Computed values

compound & space group & method & enthalpy of formation [eV/atom] \\
\hline
ZrMoN$_{2}$ & P$\bar{6}$m2 & LDA & -1.29 \\
CuTaO$_{3}$ & R$\bar{3}$c & SevenNet-0+D3(BJ) (machine-learned potential) & -2.03 \\